Crystal; System; Theory; Remark; Result
atomic N adsorbate on Si-terminated t-MoSi2(112) with 16.9 preadsorbed Si/nm²; A = 1.24 nm²; rev-vdW-DF2; "this method missed its lab check on clean surfaces; the surface itself rearranges; the layer rearranges into a lower form than its reference; the layer has a lower arrangement that the search missed"; "formation energy relative to NH3(g) and H2(g) 0.09 eV; ΔΔE_ads vs. clean surface (positive = weaker binding) 0.20 eV"
CHOH adsorbed on Ir(111) already carrying 11.6 F adatoms per square nanometre; A = 1.03 nm²; optB88-vdW//rev-vdW-DF2; the same calculation in rev-vdW-DF2 missed its lab check on clean surfaces; "E_form (ref. CH4(g), H2O(g), H2(g)) -0.05 eV; ΔΔE_ads vs. clean surface (positive = weaker binding) -0.96 eV"
SiN on Al/Sc-terminated Al3Sc(111); -; rev-vdW-DF2; this method missed its lab check; E_form (ref. NH3(g), SiH4(g), H2(g)) -0.57 eV
adsorbed B2 on the Ru/Si-terminated (110) surface of CsCl-type RuSi; -; rev-vdW-DF2; this method missed its lab check; formation energy relative to BH3(g) and H2(g) -0.80 eV
adsorbed CCC on Ru(0001); -; RPBE//rev-vdW-DF2; the same calculation in rev-vdW-DF2 missed its lab check; formation energy relative to CH4(g) and H2(g) 5.29 eV
O vacancy near the amorphous Al2O3/amorphous InGaZnO4 interface; 4.2 Å deep in a-Al2O3 from interface 2, bonded to 3 Al, for E_F at the valence band edge of a-InGaZnO4 and O2 molecules as the reservoir; HSE06; "one site in one model; not converged with the cell's size; a lower structure may be missing; not checked against measurements"; E_f (q = +2) -3.00 eV
N_O in amorphous In-Ga-Zn-O (In:Ga:Zn = 1:3:2); O site with d(O–Ga) = 1.82 Å and d(O–Zn) = 1.99, 2.00, 2.02 Å in the defect-free cell, ε_F at CBM, μ = ½E(N2) and ½E(O2); DD-PBE0; "a learned potential made the glass; not checked against measurements, and a related check on crystals missed; one site in one model"; "E_f (q = +1) 6.66 eV; E_f (q = -1) 3.21 eV"
CH3NH on Al/Rh-terminated RhAl(110); -; rev-vdW-DF2; this method missed its lab check; E_form (ref. CH4(g), NH3(g), H2(g)) 0.40 eV
cyclo[CH(Si)CHCHCHCH] adsorbed on Si-terminated Mo3Si(110); -; optB88-vdW//rev-vdW-DF2; the same calculation in rev-vdW-DF2 missed its lab check; E_form (ref. SiH4(g), CH4(g), H2(g)) 5.08 eV
O_i defect in amorphous In-Ga oxide, cation ratio In:Ga = 3:1; at a site where it rests at charge 0 as a peroxide ion, with O bonded to Ga at 2.03 Å, Ga at 2.03 Å, In at 2.22 Å, and O bonded to In at 2.25 Å, In at 2.29 Å, Fermi level at the conduction band minimum, against ½O2; DD-PBE0; "a learned potential made the glass; not checked against measurements, and a related check on crystals missed; a single hole may be bound too weakly; one site in one model"; E_f (q = -1) 0.44 eV
adsorbed MoI on Mo(321); -; optB88-vdW//rev-vdW-DF2; "the same calculation in rev-vdW-DF2 missed its lab check; some starts fell apart, so it may be short-lived"; formation energy E_f with respect to solid molybdenum and gaseous HI and H2 -2.27 eV
SiHN(CH3)2 adsorbed on the Si-terminated NiSi2(111) surface; -; optB88-vdW//rev-vdW-DF2; the same calculation in rev-vdW-DF2 missed its lab check; formation energy with CH4(g), NH3(g), SiH4(g) and H2(g) as reference species 0.72 eV
interstitial Cl in amorphous In-Ga oxide (In:Ga = 1:2); at a site where it rests at charge -1 as a chloride ion, with Cl bonded to Ga at 2.47 Å, In at 2.50 Å, Fermi level at the conduction band minimum, against ½Cl2; HISS; "a learned potential made the glass; not checked against measurements; one site in one model"; E_f (q = -1) -0.92 eV
CCHCHCHCC adsorbed on the Mo/N-terminated (001) surface of β-Mo2N; -; r²SCAN+rVV10//rev-vdW-DF2; the same calculation in rev-vdW-DF2 missed its lab check; formation energy relative to CH4(g) and H2(g) 6.63 eV
Ir(PF3)2 on Al/Ir-terminated IrAl(110); -; optB88-vdW//rev-vdW-DF2; the same calculation in rev-vdW-DF2 missed its lab check; formation energy taking Ir(s), HF(g), PH3(g) and H2(g) as the reference states -5.59 eV
CH3C(CH2)(CH3)N adsorbed on the Si-terminated TaSi2(10-12) surface; -; RPBE//rev-vdW-DF2; the same calculation in rev-vdW-DF2 missed its lab check; E_form (ref. CH4(g), NH3(g), H2(g)) 3.51 eV
adsorbed CHNH on Ni(111); -; RPBE//rev-vdW-DF2; the same calculation in rev-vdW-DF2 missed its lab check; E_form (ref. CH4(g), NH3(g), H2(g)) 2.12 eV
surface-bound CH3CHCH on silicon-terminated C54-TiSi2(111); -; r²SCAN+rVV10//rev-vdW-DF2; the same calculation in rev-vdW-DF2 missed its lab check; formation energy relative to CH4(g) and H2(g) 2.62 eV
O interstitial near the amorphous SiO2/amorphous InGaZnO4 interface; 1.7 Å into the amorphous InGaZnO4 from interface 2, bonded to 1 O at charge +2, bonded to 1 Ga + 1 In + 1 Zn at charge -2, Fermi level at the VBM of amorphous InGaZnO4, against O2 molecules; r2SCAN; "one site in one model; not converged with the cell's size; not checked against measurements"; "E_f (q = -1) 2.22 eV; E_f (q = -2) 2.91 eV"
adsorbed CH2CHCHCH2O on Rh(111); -; r²SCAN+rVV10//rev-vdW-DF2; "the same calculation in rev-vdW-DF2 missed its lab check; the slab's lower magnetic state isn't used"; E_form (ref. CH4(g), H2O(g), H2(g)) 3.45 eV
aluminum adatom on the (311) face of fcc aluminum; in a larger supercell of 132 lattice sites, no surface reconstruction; r2SCAN; not checked against measurements; E^f with respect to bulk 0.29 eV
a-InGaZnO4:O_i; at a site where it rests at charge 0 as a peroxide ion, with O bonded to Ga at 1.84 Å, In at 2.18 Å, and O bonded to Zn at 1.98 Å, Zn at 2.02 Å, Fermi level at the conduction band minimum, against ½O2; HSE06 (relaxed in HSE06); "a learned potential made the glass; not checked against measurements, and a related check on crystals missed; one site in one model"; "E_f (q = 0) 1.03 eV; E_f (q = -1) 0.35 eV; E_f (q = -2) -1.01 eV"
interstitial O2 molecule in a-InZnO with In:Zn = 5:1; void-adjacent site where it sits as triplet O2 in charge state 0, neither O bonded to a metal, E_F at the CBM, relative to O2 gas; HISS; "a learned potential made the glass; not checked against measurements, and a related check on crystals missed; without dispersion; one site in one model"; "E_f (q = 0) 1.44 eV; E_f (q = -1) 0.86 eV; E_f (q = -2) 0.50 eV"
adsorbed CHCHCHCHCC on Cu(111); -; rev-vdW-DF2; this method missed its lab check; formation energy relative to CH4(g) and H2(g) 9.09 eV
adsorbed CCCH2CHO on W(110); -; rev-vdW-DF2; this method missed its lab check; E_form (ref. CH4(g), H2O(g), H2(g)) 2.23 eV
V_O near the Al2O3/GaN(0001) interface; 1.1 Å into the amorphous Al2O3 from interface 1, the Ga face, (0001), of GaN against Al2O3, at a site bonded to 2 Al + 1 Ga, Fermi level at the VBM of GaN, against O2 molecules; HISS; "one site in one model; includes a wider rearrangement of the stack; a lower structure may be missing; not checked against measurements"; E_f (q = +2) 0.17 eV
Ti(cyclo[CCHCHCHCH])Cl3 adsorbed on Al-terminated Al3Ti(110); -; rev-vdW-DF2; this method missed its lab check; formation energy taking Ti(s), CH4(g), HCl(g) and H2(g) as the reference states -0.11 eV
interstitial F in amorphous In-Ga-Zn oxide (In:Ga:Zn = 1:1:4); at a site where it rests at charge -1 as a fluoride ion, with F bonded to Zn at 2.06 Å, In at 2.16 Å, Zn at 2.48 Å, Fermi level at the conduction band minimum, against ½F2; HSE06 (relaxed in HSE06); "a learned potential made the glass; not checked against measurements; one site in one model"; E_f (q = -1) -3.43 eV
CHCHN on Al/Ni-terminated NiAl(110); -; rev-vdW-DF2; this method missed its lab check; E_form (ref. CH4(g), NH3(g), H2(g)) 2.80 eV
CCCC adsorbed on Si-terminated NbSi2(10-12); -; r²SCAN+rVV10//rev-vdW-DF2; the same calculation in rev-vdW-DF2 missed its lab check; formation energy relative to CH4(g) and H2(g) 6.22 eV
CHCHC adsorbed on Si-terminated ZrSi2(021) (axes c < a < b); -; r²SCAN+rVV10//rev-vdW-DF2; the same calculation in rev-vdW-DF2 missed its lab check; formation energy relative to CH4(g) and H2(g) 3.30 eV
N-doped amorphous In-Zn-O (one N_O, In:Zn = 2:1); O site originally coordinated by two Zn (1.94, 2.03 Å) and two In (2.19, 2.20 Å), Fermi level at the CBM, relative to ½N2 and ½O2; r2SCAN; "a learned potential made the glass; not checked against measurements, and a related check on crystals missed; a single hole may be bound too weakly; one site in one model"; E_f (q = 0) 4.64 eV